Simulation summary

crystal, symmetry, system, method, remark, electron band mass [m0]
hafnium titanate, P2_1, uniaxial strain ε = -0.5% along [100], DFT (PBEsol), doubtful, 2.06
Cu2InGaO4, P-3m1, uniaxial strain ε = +2% along [0001], DFT (PBEsol), -, 0.44
LiTaTeO6, Imma, -, r2SCAN+D3(BJ)-ATM, -, 0.65
RbPbI2Br, P4/mmm, pressure: 2 GPa, rVV10, -, 0.15
Hg3PO4Br, P213, -, DFT (PBEsol), -, 0.97
SrLaGaO4, I4mm, +1% biaxial strain in the (110) plane, WC, -, 0.71
2H-WSe2, P63/mmc, -0.5% biaxial strain in the (0001) plane, GFN1-xTB (tight binding), -, 0.53
Ge5Si7, Cm, -, DFT (PBE), doubtful, 0.40
ScSbTe3, Cc, -, DFT (PBE), -, 0.74
SnSi4C5, R3m, -, DFT (PBEsol), -, 0.30
AgBaLaTeO6, F-43m, -, r2SCAN meta-GGA, doubtful, 0.44
Cs2PbGeI6, P4/mmm, -, AM05, -, 0.17